| formula | space group | functional | result |
|---|---|---|---|
| Ta4La2Si3GeC2 | I4mm, No. 107 | r2SCAN-L | average DOS within approximately ±0.4 eV of the Fermi level 0.532 states/eV per atom |
| NiCoRuV | Pmmm, No. 47 | DFT (LDA) | average DOS within approximately ±0.4 eV of the Fermi level 1.050 states/eV per atom; spin polarization near the Fermi level -3.51 %; maximum site-projected spin moment 0.522 Bohr magnetons |